compound, space group, system, theory, electron affinity [eV]
InGa3AlP5, Cm, "(010) surface, 3.9 Å film", GGA-PBEsol, 3.81
Zn2Hg2MgSe5, #119, "(100)-oriented surface, film 4.2 angstroms in thickness", MS-B86bl, 3.60